Calculations on FeNiB [Cm] with MACE-MPA-0 (machine-learned potential) yield a ΔEf of -0.2 eV/atom.
With MACE-MPA-0 (machine-learned potential), we obtain for Mg₂HgZnO₄ [P4mm] a ΔEf of -1.7 eV/atom.
Calculations on IrAg [P6̄m2] with DFT (PBE) yield a ΔEf of 0.4 eV/atom.
With DFT (PBEsol), we obtain for RhCo [P6̄m2] (remark: doubtful: it includes the strain energy of another functional's geometry) a ΔEf of 0.1 eV/atom.